At the MACE-MPA-0 (machine-learned potential) level, AgNi₂VS₄ (silver nickel vanadium sulfide) [P-42m] (-1.2% uniaxial strain along [110]) shows an energy relative to the unstrained cell of 0.330 meV/atom and a uniaxial stress, positive in tension of -0.414 GPa.

According to MACE-MPA-0 (machine-learned potential), the Nb-Mo-Rh-Al compound NbMoRhAl₅ [Pmm2] has a lowest optical phonon at the zone centre (negative if imaginary) of 101.9 cm⁻¹.

At the HISS+SOC level, Mg₂HgZn₂Se₅ (magnesium mercury zinc selenide) [I-4m2] (at 2 GPa) shows a calculated band gap of 2.27 eV.

According to LDA, the Y-Pt-Ag compound Y₂PtAg [Fm-3m] has a formation energy of -0.79 eV per atom.